According to r2SCAN+SOC, Y substituting for Mg (site 3 of 3) in Mg3Zn5O8 (R3m) (1 in 9) has a substitution energy E_sub of 0.01 eV.
According to PBEsol, a high-temperature BaGeO3(100) slab (d_slab = 9.1 Å) has an electron affinity χ of 1.90 eV.
At the r²SCAN level, Cu-site Zr (Zr_Cu) in Cu2Al3 (P-3m1, No. 164) (1 out of 18) shows an electronic DOS in a window of about ±0.4 eV centered on the Fermi energy of 0.289 states/eV per atom.
At the HSE06 level, BaMoSbO6 (P312, No. 149) shows an electronic DOS in a window of about ±0.4 eV centered on the Fermi energy of 0.200 states/eV per atom.
At the TM level, the (0001) surface of IrCo2Al4 (R-3m) (6.5 Å film) (remark: doubtful: it includes the strain energy of another functional's geometry) shows a surface energy of 2.13 J m⁻².
According to r2SCAN+rVV10, CrIr5 (P4/mmm, No. 123) has an electronic DOS in a window of about ±0.4 eV centered on the Fermi energy of 0.877 states/eV per atom.
At the SCAN+rVV10 level, AgAlTe2 (I-42d) shows a calculated largest energy gap near the Fermi level of 1.466 eV and a calculated E_LUMO − E_HOMO of 1.466 eV. Experimentally, it has a band gap of 2.35 eV (chalcopyrite).
At the r²SCAN level, a neutral Nb monovacancy (V_Nb) in NbRuCoNi (Pmmm, No. 47) (relative to the pure elements, supercell of 32 atoms) (remark: doubtful) shows a formation energy E_f of 3.74 eV.
At the r²SCAN level, Ta substituting for Hf in Hf2V3Fe (R-3m) (1 in 8) shows a substitution energy E_sub of -0.25 eV.
According to Stillinger-Weber (force field), Zn8CdSe9 (Cm, No. 8) (mid pair) has a pair binding energy (negative = bound) of -0.025 eV.
According to MACE-MPA-0 (machine-learned potential), Cu3O (P-31m, No. 162) has a volume of 11.1 Å^3/atom.
At the HSE06 level, NiTaO4 (I4_1md, No. 109) shows a magnetic moment of 0.17 μB/atom.